LAK predicts that monoclinic Sn₂SrRbCsS₄ [Cm] (remark: doubtful: it includes the strain energy of another functional's geometry) has a formation energy of -1.29 eV per atom.
r²SCAN predicts that a Mo-on-Hf substitution (MoHf) in rhombohedral Hf₂PSe₂ [R3̄m] (substitution level 1/14) has a density of states within about 0.4 eV of the Fermi level of 0.255 states/eV per atom.
HSE06 predicts that a neutral missing Na atom (VNa) in tetragonal Na₂RbCsS₂ [P4mm] (supercell of 48 atoms) has a largest spin moment on one atom of 0.203 μB.
r²SCAN predicts that a neutral W-on-Ta antisite defect (WTa) (site 3 of 3) in orthorhombic Mo₆WTa₅ [Immm] (24-atom supercell, elemental reference states) has a formation energy of 0.20 eV.
PBEsol gives monoclinic Al₄Cu₂WNb₂ [Cm] (remark: doubtful: the cell and its end members may not have kept one structure) an energy of mixing from W3Cu2Al4 and Nb3Cu2Al4 in the C2/m structure of -0.812 meV/atom.
PET-OMAD-S (machine-learned potential) predicts that monoclinic Hf₃C₂ [C2/m] has a volume of 14.7 Å³ per atom.
HSE06 gives cubic MnK₂I₆ [Fm3̄m] a largest spin moment on one atom of 4.032 μB.
PBEsol predicts that rhombohedral BeNaKGeCl₆ [R3] has an electron effective mass of 1.16 electron masses.
PBEsol gives a (100)-oriented surface of tetragonal IrMnBaAs₂ [I4̄m2] (slab thickness = 7.9 Å) (remark: not the ground state) a work function of 3.52 eV.
SevenNet-0 (machine-learned potential) gives the (100) surface of TiW3N4 [Imm2] (5.7 Å film) a surface energy of 1.39 J/m².
r²SCAN predicts that a (010)-oriented surface of orthorhombic Sn₄Co [Ccce] (slab thickness = 23.0 Å) (remark: doubtful: this method may have relaxed the cell to another structure than the given one) has a density of states within about 0.2 eV of the Fermi level of 0.428 states/eV per atom.
r²SCAN predicts that Y5Zr3N8 [R-3m] has a lattice constant a of 6.719 Å and a lattice constant c of 16.55 Å.
PBEsol gives a Si-on-Ga substitution (SiGa) in hexagonal Ga₂Cu₃Y [P6₃/mmc] (substitution level 1/12) a density of states within about 0.4 eV of the Fermi level of 0.425 states/eV per atom.
PBEsol gives alpha-Zn₃BPO₇ (remark: doubtful) a hole mass (harmonic mean over directions) of 1.725 m_e.
HLE16 predicts that the (11-20) surface of KBiSe2 [R3m] (4.2 Å film) has an ionization energy of 5.68 eV.
r²SCAN predicts that a Zn-on-Mn substitution (ZnMn) (site 3 of 3) in cubic Fe₉Mn₇ [Pm3̄m] (substitution level 1/14) has a density of states within about 0.4 eV of the Fermi level of 0.852 states/eV per atom, a spin polarisation near the Fermi level of -9.36 % and a largest spin moment on one atom of 3.025 μB.